Formula & Symmetry & Method & Remark & Si4CGe3–Si4CSn3 mixing energy (Cm endmembers as reference) [meV per atom] \\
\hline
Si4CSnGe2 & Cm & r2SCAN meta-GGA & doubtful: the cell and its end members may not have kept one structure & 68.21 \\